SnAg₃Y₄ (space group I4/mmm) by r2SCAN → ΔH_f -0.46 eV atom⁻¹
BiVTi₆ (space group Amm2) by r2SCAN → ΔH_f -0.04 eV atom⁻¹